First-principles data

Crystal & Space group & Case & Functional & Calculated energy gap [eV] & observed \\
\hline
Ta2RuCoSi2 & R-3m & (11-20) surface, 7.8 Å film & HSE06 & 0.00 & - \\
tetragonal Nb$_{4}$ZnSi(101) & P4/mcc & 5.9 Å thick film & r2SCAN & 0.00 & - \\
tetragonal V$_{3}$Cr$_{2}$(001) & I4/mmm & 21.8 Å thick film & optB86b-vdW & 0.00 & - \\
monoclinic MgCd$_{4}$Se$_{5}$(010) & Cm & 4.3 Å thick film & HSE12s & 3.00 & - \\
GaInCa2PN & Imm2 & - & HSE06 & 0.00 & - \\
rhombohedral K$_{4}$ZnSb$_{2}$(11$\bar{2}$0) & R$\bar{3}$m & 8.9 Å thick film & PBEsol & 0.45 & - \\
monoclinic SnPt$_{2}$STe$_{2}$Se$_{3}$ & Cm & - & HSE06+D3(BJ) & 0.52 & - \\
orthorhombic GaAl$_{2}$PSb$_{2}$(100) & Imm2 & 10.5 Å thick film & N12-SX & 1.28 & - \\
orthorhombic Mg$_{4}$N$_{2}$HF & Imma & - & SCAN+rVV10 & 1.74 & - \\
tetragonal TiNbWAl(110) & P4mm & 6.9 Å thick film & rev-vdW-DF2 & 0.00 & - \\
orthorhombic CdAs$_{2}$(100) & Pna2$_{1}$ & 10.3 Å thick film & PBEsol+D3(BJ) & 1.01 & bulk CdAs2 (tetragonal, I4122): band gap = 1.0 eV \\
Pd8Sn & I4/mmm & - & PBEsol+DMFT & 0.00 & - \\